According to HSE06-D3(BJ)//r2SCAN+rVV10 with a CCSD(T) cluster correction, the etch step (*O)2Si(OH)2 + H3PO4(g) → (*O)Si(OH)2(OPO(OH)2) + *OH (H3PO4 breaking the Si-O back bond) on α-quartz SiO2(0001) surface with 9.7 geminal OH groups per nm² (1.44 nm² cell) (remark: r2SCAN+rVV10 missed its lab check on barriers) has an activation barrier (from the adsorbed state) of 1.99 eV, a transition-state energy (relative to the separated reactants) of 0.99 eV and a reverse barrier of 0.88 eV.
According to rev-vdW-DF2//r2SCAN+rVV10, the etch step (*Si)(*SiH)2SiH + HCl(g) → (*Si)(*SiH)2SiCl + H2(g) (HCl replacing H) on hydrogen-terminated silicon (110) with one Si-H bond per top-layer atom (1.25 nm² cell) (remark: r2SCAN+rVV10 missed its lab check on barriers) has an activation barrier (from the adsorbed state) of 1.26 eV, a transition-state energy (relative to the separated reactants) of 1.12 eV and a reverse barrier (from the adsorbed products) of 1.22 eV.